First-principles data

crystal; symmetry; system; theory; remark; result
CaRh6Ge3Sb; P-6m2; In substituting for Ge, 1 in 9; PBEsol; -; electronic DOS in a window of about ±0.4 eV centered on the Fermi energy 0.420 states/eV per atom
ThKRb3Se4; P1, no. 1; -; SevenNet-0 (machine-learned potential); -; ΔH_f -1.43 eV per atom
Ru7Ge2Si5; P4/mmm; -; PET-OMat-S (machine-learned potential); -; bulk modulus B 236 GPa
NbZr2HfN4; P4/mmm, no. 123; -; r²SCAN; -; electronic DOS in a window of about ±0.2 eV centered on the Fermi energy 0.315 states/eV per atom
M-type TaLuO4; C2/c, no. 15; Co atom occupying a Ta lattice site (CoTa), 1 out of 4; HSE06; -; "theoretical widest band gap in the vicinity of the Fermi level 1.902 eV; theoretical occupied-unoccupied gap 1.902 eV; total spin magnetic moment of the cell 2 μB; largest local magnetic moment (spin contribution) 0.942 μB"
MgHgZn2Se2S2; Cm; -; vdW-DF-C09; -; excess enthalpy over a mechanical mixture of Cm MgHgZn2Se4 and Cm MgHgZn2S4 3.311 meV/atom
K5AuO2Te; P4/mmm; neutral Te vacancy, 36-atom cell, from the pure elements; optB86b-vdW; doubtful: it includes the strain energy of another functional's geometry; formation energy 3.90 eV
Nb2TaB4; Immm, no. 71; -; PET-OMat-S (machine-learned potential); -; atomic volume 10.5 A^3/atom
Zn4Hg2SSe5; Cm, no. 8; -; PET-OMAD-S (machine-learned potential); -; ΔH_f -0.51 eV per atom
Ni2Pt3Co3; Immm, no. 71; -; PBEsol; -; atomic volume 12.3 A^3/atom
Au4Cu; I4/mmm; -; r²SCAN; -; "a-axis lattice constant 2.881 angstrom; c-axis lattice parameter 19.68 angstrom; D_calc 17.31 g/cc; average nearest-neighbor distance 2.759 angstrom; shortest interatomic distance d_min 2.677 angstrom"
In3Al2GaP6; Cm; -; r²SCAN; -; "mean bond length at the Ga site for 4-fold coordination 2.389 angstrom; mean bond length at the Al site for 4-fold coordination 2.397 angstrom"